Simulation summary

The (100) face of GaNH3F3 (Aem2) (terminated by a half-occupied layer of F over H) was studied in r2SCAN+rVV10, where its E − E_VBM of occupied surface states equals 0.59 eV and its isotropic part of the surface stress tensor (positive for tension) equals 0.7 N/m.

The (10-11) face of IrZnF6 (R-3) (terminated by a half-occupied layer of Zn over F) was studied in r2SCAN meta-GGA, where its E − E_VBM of occupied surface states equals 0.30 eV and its isotropic part of the surface stress tensor (positive for tension) equals -0.9 N/m.

Within r2SCAN+rVV10, the (310) face of AuK2Sb (Cmcm) (terminated by Sb over 2 K) is found to have an E − E_VBM of occupied surface states of 0.25 eV, an energy of the lowest unoccupied surface state below the CBM of 0.33 eV and an isotropic part of the surface stress tensor (positive for tension) of -0.3 N/m.

Within r2SCAN meta-GGA, the (001) surface of Sr2BN2F (Pnma) (ending in Sr over N) is found to have an E − E_VBM of occupied surface states of 0.40 eV, an energy of the lowest unoccupied surface state below the CBM of 0.13 eV and an isotropic part of the surface stress tensor (positive for tension) of 0.2 N/m.

The (0001) surface of BaZr4(PO4)6 (R-3) (ending in Zr over 3 O) was studied in r2SCAN meta-GGA, where its E − E_VBM of occupied surface states equals 0.37 eV and its isotropic part of the surface stress tensor (positive for tension) equals -1.6 N/m.

The (11-20) face of Zn2GeO4 (zinc germanate) (R-3) (terminated by O over 2 O) was studied in r2SCAN meta-GGA, where its E − E_VBM of occupied surface states equals 0.75 eV and its isotropic part of the surface stress tensor (positive for tension) equals -0.5 N/m.

The (101) face of KBaPO4 (potassium barium phosphate) (Pnma) (terminated by 2 O over K) was studied in r2SCAN meta-GGA, where its E − E_VBM of occupied surface states equals 0.77 eV, its energy of the lowest unoccupied surface state below the CBM equals 1.36 eV and its isotropic part of the surface stress tensor (positive for tension) equals 0.2 N/m.

The (001) face of CoSF (P2/m) (terminated by a half-occupied layer of F over a half-occupied layer of Co, a half-occupied layer of F and S) was studied in r2SCAN meta-GGA, where its E − E_VBM of occupied surface states equals 0.17 eV and its isotropic part of the surface stress tensor (positive for tension) equals 1.0 N/m.

Within r2SCAN meta-GGA, the (10-2) face of α-lanthanum scandium borate (terminated by a half-occupied layer of B4O12 over LaSc3) is found to have an E − E_VBM of occupied surface states of 0.77 eV, an energy of the lowest unoccupied surface state below the CBM of 0.37 eV and an isotropic part of the surface stress tensor (positive for tension) of 0.6 N/m.

The (011) face of Rb3AsO4 (rubidium orthoarsenate) (Pnma) (terminated by Rb over RbO) was studied in r2SCAN meta-GGA, where its E − E_VBM of occupied surface states equals 0.16 eV and its isotropic part of the surface stress tensor (positive for tension) equals 0.3 N/m.

Within r2SCAN+rVV10, the (100) face of Al2SeS2 (I41md) (terminated by Al over a half-occupied layer of S and Al2Se2S2) is found to have an E − E_VBM of occupied surface states of 0.11 eV, an energy of the lowest unoccupied surface state below the CBM of 0.27 eV and an isotropic part of the surface stress tensor (positive for tension) of 0.4 N/m.

The (001) face of TaBa2N3 (C2/c) (terminated by N over Ba) was studied in r2SCAN meta-GGA, where its E − E_VBM of occupied surface states equals 0.33 eV and its isotropic part of the surface stress tensor (positive for tension) equals 1.1 N/m.

Within r2SCAN meta-GGA, the (01-12) surface of Ca2Zr7O16 (R-3) (ending in O over O, O, Zr and Ca) is found to have an E − E_VBM of occupied surface states of 0.59 eV and an isotropic part of the surface stress tensor (positive for tension) of 1.4 N/m.

The (001) face of NiAgF3 (Cmcm) (terminated by a half-occupied layer of AgF over F) was studied in r2SCAN+U, where its E − E_VBM of occupied surface states equals 0.31 eV and its isotropic part of the surface stress tensor (positive for tension) equals 0.1 N/m.

Within r2SCAN meta-GGA, the (11-21) face of Bi2CaO6 (P-31m) (terminated by a half-occupied layer of Bi over O) is found to have an E − E_VBM of occupied surface states of 0.90 eV and an isotropic part of the surface stress tensor (positive for tension) of 2.8 N/m.

Within r2SCAN meta-GGA, the (010) face of BaSb2B4O12 (C2/c) (terminated by 2 O over Ba (out of BaB2), 2 B (out of BaB2), 2 O and 2 O) is found to have an E − E_VBM of occupied surface states of 2.33 eV, an energy of the lowest unoccupied surface state below the CBM of 1.70 eV and an isotropic part of the surface stress tensor (positive for tension) of 0.8 N/m.

The (-112) face of SrCr2P4O14 (P-1) (terminated by O over a half-occupied layer of O and O) was studied in r2SCAN+U, where its E − E_VBM of occupied surface states equals 0.43 eV, its energy of the lowest unoccupied surface state below the CBM equals 1.19 eV and its isotropic part of the surface stress tensor (positive for tension) equals 1.4 N/m.

The (10-11) face of MgLa2GeO6 (R-3) (terminated by a half-occupied layer of Mg over O) was studied in r2SCAN meta-GGA, where its E − E_VBM of occupied surface states equals 0.11 eV, its energy of the lowest unoccupied surface state below the CBM equals 1.90 eV and its isotropic part of the surface stress tensor (positive for tension) equals -0.9 N/m.

Within r2SCAN meta-GGA, the (110) face of ordered Sc0.5Al0.5N (Pmc21) (terminated by ScAlN2 over ScAlN2) is found to have an E − E_VBM of occupied surface states of 0.12 eV, an energy of the lowest unoccupied surface state below the CBM of 0.84 eV and an isotropic part of the surface stress tensor (positive for tension) of -0.2 N/m.

The (011) face of Re3S4Br (P21/c) (terminated by Br over S) was studied in r2SCAN meta-GGA, where its E − E_VBM of occupied surface states equals 0.34 eV, its energy of the lowest unoccupied surface state below the CBM equals 0.71 eV and its isotropic part of the surface stress tensor (positive for tension) equals 0.1 N/m.

The (110) face of schafarzikite-type NiSb2O4 (terminated by O over Sb and O) was studied in r2SCAN+U, where its E − E_VBM of occupied surface states equals 0.43 eV and its isotropic part of the surface stress tensor (positive for tension) equals 0.7 N/m.

Within r2SCAN+rVV10, the (010) face of In2Te3 (diindium tritelluride) (Imm2) (terminated by a half-occupied layer of Te over Te and In) is found to have an E − E_VBM of occupied surface states of 0.43 eV and an isotropic part of the surface stress tensor (positive for tension) of -0.5 N/m.

The (011) face of MnGe2F6 (P21/c) (terminated by a half-occupied layer of F over Ge, a half-occupied layer of F and GeF) was studied in r2SCAN+U, where its E − E_VBM of occupied surface states equals 0.20 eV and its isotropic part of the surface stress tensor (positive for tension) equals 0.1 N/m.

Within r2SCAN meta-GGA, the (011) surface of CaBiVO5 (Pbca) (ending in O over CaV) is found to have an E − E_VBM of occupied surface states of 1.01 eV, an energy of the lowest unoccupied surface state below the CBM of 0.57 eV and an isotropic part of the surface stress tensor (positive for tension) of -0.4 N/m.